rev-vdW-DF2 gives the band of the symmetric Mo-O stretch of O bonded to Mo (one mode per cell) at the reacting site after the step Si-H* + MoO2Cl2 → Si-MoO2Cl* + HCl on Si(110), with one H on each top Si atom (1.3 nm² cell) (remark: the product may have lower forms) a harmonic wavenumber of 977 cm-1.